DFT results

Formula	Space group	Case	Theory	Result
Li2MgZrO4	I-4m2, tetragonal	under uniaxial strain of -0.8% in the [001] direction	DFT (r2SCAN)	cell length a 4.214 Å; c-axis lattice parameter 8.883 Å; crystallographic density Dx 4.071 g/cc; average nearest-neighbor distance 2.093 Å; d_min(Li–first shell) 2.110 Å; maximum first-shell Li–neighbour separation r_max 2.336 Å
In5P2As3	Imm2, orthorhombic	(010) in-plane biaxial strain of -1%	DFT (PBE)	cell length a 4.268 Å; unit-cell parameter b 21.71 Å; c-axis lattice parameter 6.027 Å; crystallographic density Dx 5.119 g/cc; average nearest-neighbor distance 2.609 Å; d_min(In–first shell) 2.583 Å
Sc2ZnSi	P4/mmm, tetragonal	-	DFT (PBEsol)	cell length a 3.342 Å; c-axis lattice parameter 6.288 Å; crystallographic density Dx 4.335 g/cc; average nearest-neighbor distance 2.834 Å; d_min(Si–first shell) 2.829 Å; maximum first-shell Si–neighbour separation r_max 3.342 Å
Ag2LiScCl6	Fm-3m, cubic	pressurized to 6 GPa	DFT (PBE)	cell length a 9.380 Å; crystallographic density Dx 3.866 g/cc; average nearest-neighbor distance 2.511 Å